DFT results

## Fe13Ir3 (Pm-3m)
DFT-r2SCAN results
E_f: -0.1 eV per atom